Calculated properties

| Compound | Space group | Case | Method | Surface formation energy [J/m2] |
|---|---|---|---|---|
| GaZn3Mo2 | P6_3/mmc | (20-21) face | DFT-r2SCAN | 1.90 |